| formula | symmetry | system | method | remark | result |
|---|---|---|---|---|---|
| HfTiCN | #160 | - | vdW-DF2 | - | resistivity times mean free path, ρλ (in the basal plane) 9.611 10⁻¹⁶ Ω m²; resistivity times mean free path, ρλ (along c) 9.567 10⁻¹⁶ Ω m² |
| In8SnPb | #12 | - | SG4 | - | formation energy -0.01 eV/atom |
| half-Heusler MnCoTe | - | -3% uniaxial strain along [111] | DFT (r2SCAN) | without LO-TO splitting | highest zone-center phonon frequency 259 cm-1 |
| ZrHfAlC | #164 | - | DFT (r2SCAN) | - | volume 17.0 Å³/atom |